Computed values

[r2SCAN ΔSCF on r2SCAN+rVV10 geometries] structurally distorted (100)-oriented cubic TaN with a bare surface (remark: its lab check passed, but had no case like this; the thin slab distorts; the surface is metastable, as it has a lower form): Fermi-referenced N 1s binding energy of the interior line in the bulk, calibrated using one measured line = 398.42 eV
[r2SCAN+rVV10] hydroxyl-covered (0001) face of alpha-Al2O3 with 15.3 bridged OH groups/nm², band of the Al-O stretch of OH bonded to two Al (one mode per cell) at the reacting site after the step O-H* + MoF6 → O-MoF5* + HF, 1.4 nm² cell (remark: such values missed their lab check in r2SCAN+rVV10; the product may have lower forms; less sure, as it couples to atoms that were held): harmonic frequency = 708 1/cm